AlN, defect pair of the hydrogen interstitial and a calcium substitutional on aluminum, spin state with total moment 0 μB for defect charge 0 and 1 μB for defect charge -1, metastable form of the defect at charge -1 by DD-r2SCAN + one-dimensional multiphonon theory with HSE06 coupling (remark: one charge is never the lowest (negative U); one vibration describes it poorly; such values missed their lab check badly, and real capture can be far faster) → direct multiphonon capture cross-section at 300 K (electron capture at charge 0) 3.4e-18 cm²
near-interface O vacancy complexed with 2 F atoms at SiO₂/GaN(1-100), within non-crystalline SiO₂, 0.7 Å from interface no. 1 by HSE06 (remark: one site in one model) → net spin moment (charge state 0) 0.00 μB
F₂ on the (101) face of fluorinated anatase TiO₂ with 5.2 terminal F and 5.2 bridging F per nm², molecular adsorption, coverage 0.86 nm⁻² by RPBE-D3//r2SCAN+rVV10 (remark: not checked against measurements; at best metastable, as a reacted form is lower in r2SCAN+rVV10) → adsorption energy (negative if bound) -0.05 eV
association complex formed by SiBr₂(CH₃)₂ and Al(CH₃)₃ in the gas phase before they exchange ligands to yield SiBr(CH₃)₃ and Al(CH₃)₂Br, S = 0 by ωB97M-V//ωB97X-D3(BJ) (remark: not checked against measurements) → enthalpy at 298 K relative to the separated reactants -31.3 kJ/mol
reaction cyclo[CH2CH2CHCHCH]* → CpH* + H* on Al/Cu-terminated θ-CuAl2(101) by rev-vdW-DF2 (remark: not checked against measurements) → reaction energy (each species adsorbed separately) 0.39 eV
bare amorphous HfO2, etch step *HfBr3 + HBr(g) → *HfBr3-Br + H (on 1 O), where Br is shared with Hf and Hf (HBr splitting its H-Br bond; once the site has reacted with 3 HBr), 1.19 nm² cell by r2SCAN+rVV10 (remark: not checked against measurements; a surface atom is also pulled from its site; one patch of a glass that a learned potential made; other bonds change too; the product isn't quite the equation's) → reaction energy (from the separated reactants to the product) -1.48 eV
amorphous indium gallium zinc oxide with an atomic ratio of In:Ga:Zn = 3:1:2, Zn atom (bonded to 5 O; 3.74 Å from the defect) at an O vacancy (charge 0; the missing O was bonded to 4 In; nearest metals In at 2.0 Å, In at 2.1 Å, In at 2.2 Å, In at 2.6 Å and Ga at 3.5 Å) by r²SCAN (remark: not checked against measurements; a learned potential made the glass; includes a lasting rearrangement of the glass; with the core hole its sign may differ) → initial-state Zn 1s binding-energy shift (relative to its element's mean in the defect-free film) -0.01 eV, initial-state Zn 1s binding-energy shift (relative to the same atom without the defect) 0.15 eV
Co (space group P63/mmc), close-packed steps (A and B in turn) on the (0001) surface, unreconstructed, one layer high, from the vicinal (0 1 -1 10) surface with terraces 10.6 Å wide, with two sorts of step in turn, for the Co atom with 11 neighbours within 2.92 Å by GGA-PBEsol → outward displacement from the bulk site (normal to the vicinal surface) 0.04 Å, mean change in its bond lengths from the bulk -0.3 %, centre of its occupied d states (relative to the Fermi level) -2.17 eV, atomic magnetic moment 1.59 μB